DFT results

DFT (r2SCAN) predicts that an O atom (bonded to 2 In, 1 Ga and 1 Zn; 3.50 Å from the defect) at an O vacancy (charge +2; the missing O was bonded to 2 Ga and 1 Zn; nearest metals Ga at 1.9 Å, Ga at 2.0 Å, Zn at 2.7 Å, Zn at 2.8 Å and Zn at 3.2 Å) in InGaZnO$_{4}$ quenched into the amorphous state at 3 K ps⁻¹ (remark: such values missed their lab check; a learned potential made the glass; the sign means little, as η is near 1) has a quadrupole coupling C_Q of ¹⁷O of -2.28 MHz and a field-gradient asymmetry η of 1.